cubic Ta$_{2}$Tl$_{2}$O$_{7}$ (Fd$\bar{3}$m) / r2SCAN / N(E$_{F}$) 0.038 per eV per atom
rhombohedral ZnAg$_{2}$Ba (R$\bar{3}$m) / r2SCAN / average atomic basin volume of barium from Bader analysis 30.9 Å^3 / average atomic basin volume of silver from Bader analysis 26.8 Å^3 / average atomic basin volume of zinc from Bader analysis 21.1 Å^3